Computed values

* Sr2Ca2SbAsO in I4mm, (100) surface, ending in Sr2Ca2SbAsO over Sr2Ca2SbAsO: r²SCAN+rVV10 direction-averaged surface stress (tensile positive) 0.3 N/m